At the r2SCAN level, oxygen-vacancy–hydrogen complex near the interface of an amorphous ZrO$_2$ film on amorphous Al$_2$O$_3$ (5.2 Å into the amorphous Al2O3 from interface 1) (remark: one site in one model; the passivant doesn't stay bonded at the defect; a nearby site is lower; a lower state of another sort isn't counted; includes a wider rearrangement of the stack; its depth differs with its charge; the same calculation in HSE06 missed its lab check) shows a transition level above valence band of amorphous ZrO2 (+3/+1) of 1.78 eV.